First-principles data

- Cs2SnGe3O9 (space group P6_3/m, #176): r²SCAN shear modulus of elasticity 40 GPa, Young's modulus of elasticity 103 GPa
- SrCaPb (space group Pnma, #62): AMSET without the carriers' screening of phonons (r2SCAN's bands fitted to HSE06's, with spin-orbit coupling) ratio of POP to total scattering rate for holes in the pristine crystal at T = 900 K 88 %, p-type power factor anisotropy at 900 K (AMSET, best-axis peak over worst-axis value at the same doping) 4.3, p-type PF_max (AMSET, best axis, 900 K) 9.0 μW/(cm K²), AMSET-predicted p-type electrical conductivity at a carrier density of 10¹⁹ cm⁻³ and T = 900 K 29 S/cm, hole drift mobility μ computed using AMSET at a carrier density of 10¹⁹ cm⁻³ and 900 K 9 cm2/V·s
- TiCu5 (space group P-62m): r²SCAN calculated density 8.29 g cm⁻³, energy above the convex hull of competing phases 45 meV/atom, cohesive energy (E_coh) 4.05 eV atom⁻¹, D(EF) 0.72 per eV per atom
- SrCaMnTiO6 (space group Pma2, #28): r2SCAN+U (remark: without LO-TO splitting) ω_max(Γ) 861 1/cm
- NdAl2Ge2 (space group P-3m1), (0001) surface: r2SCAN+rVV10 workfunction 4.28 eV
- AgCuCdSiSe4 (space group I-4, #82), temperature: 600, bands: hse06, carriers: electrons, doping: 19: strained cells' stresses (r2SCAN) longitudinal elastic constant supplied to AMSET 86 GPa
- LaZnSbO (space group P4/nmm): r²SCAN κph,a (300 K, r2SCAN BTE) 4.80 W/mK, b-axis lattice thermal conductivity at 300 K from the Boltzmann transport equation with r2SCAN 4.80 W/mK, c-axis lattice thermal conductivity at 300 K from the Boltzmann transport equation with r2SCAN 1.44 W/mK, cutoff MFP giving half of the total lattice thermal conductivity at 300 K by the BTE with the r2SCAN meta-GGA 15.1 nm, isotopically pure average lattice thermal conductivity at 300 K (r2SCAN, BTE) 3.70 W/mK, 4-phonon to total scattering rate ratio for heat-carrying modes (phonon BTE, r2SCAN, 300 K) 12.5 %
- BiMn2O6 (space group P-31m, #162): r²SCAN shear modulus of elasticity 88 GPa, Young's modulus of elasticity 224 GPa
- Ba2In2O5 (space group Ima2), temperature: 300: Boltzmann equation in the hybrid HSE06 direction-averaged lattice thermal conductivity κ_lat at 300 K from the HSE06 phonon BTE 2.54 W/mK, lattice thermal conductivity along the least conductive direction at 300 K (BTE, HSE06) 2.46 W/mK, κL anisotropy (max/min) at 300 K from the HSE06 phonon BTE 1.09, average phonon linewidth as a percentage of frequency at 300 K from a BTE calculation at the HSE06 level 3.71 %, fractional contribution of the wave-like channel to κph at T = 300 K (BTE, HSE06 force constants) 14.94 %
- TlBa2FeO5(40-1) (space group C2/c, #15): r2SCAN+U surface energy γ 0.86 J m-2
- CsCl-type MgRh (space group Pm-3m): r²SCAN magnetic moment per atom 0.00 Bohr magnetons per atom
- Y2ScN3 (space group C2/m, #12): B3LYP theoretical minimum direct energy gap 2.08 eV, theoretical Eg^SOC 1.49 eV, calculated density 5.31 g cm⁻³, energy above the convex hull of competing phases 56 meV/atom
- CdSiAsP (space group Cc, #9): r²SCAN calculated density 4.54 g cm⁻³, energy above the convex hull of competing phases 3 meV/atom, cohesive energy (E_coh) 3.24 eV atom⁻¹
- Rb2Li2GeO4 (space group P-1): r²SCAN volume per atom 15.0 Å³ per atom
- wurtzite gallium phosphide (space group P6_3mc, #186): r2SCAN's bands fitted to HSE06's (with spin-orbit coupling) input bandgap (HSE06+SOC) 2.17 eV
- Fe2CoAl (space group P4/nmm): r²SCAN calculated density 7.02 g cm⁻³, energy above the convex hull of competing phases 32 meV/atom, cohesive energy (E_coh) 4.67 eV atom⁻¹, D(EF) 0.43 per eV per atom
- Ta4SiC2 (space group Cmcm, #63): r²SCAN enthalpy of formation -0.63 eV atom⁻¹
- Sc5AsSe5 (space group C2/m): r²SCAN enthalpy of formation -1.90 eV atom⁻¹
- TiV3O9 (space group C2/m): r2SCAN+U incompressibility 136 GPa
- Pd4InGe(102) (space group Pmc2_1, #26): r²SCAN surface energy γ 1.25 J m-2
- CrTaO5 (space group P4/n, #85): r2SCAN+U+rVV10 magnetic moment per atom 0.14 Bohr magnetons per atom
- MgCdTe2 (space group R3m, #160): DD-r2SCANH with spin-orbit coupling theoretical E_gap 2.37 eV
- Zr4AlN2 (space group Cmcm, #63): r²SCAN shear modulus of elasticity 100 GPa, Young's modulus of elasticity 250 GPa
- Na3TiSe3 (space group C2/m): r2SCAN+rVV10 with the gap of HSE06, with independent particles film extinction coefficient at 193 nm 1.18, index of refraction of the film at 193 nm 2.00